Calculated properties

When Tl₅Cd₂Te₅ (C2/m) (element: Tl) is calculated with r2SCAN, with a core hole, the mean Tl 4f7/2 binding energy with a core hole is 117.54 eV and the range of the Tl 4f7/2 binding energies over the sites is 0.41 eV.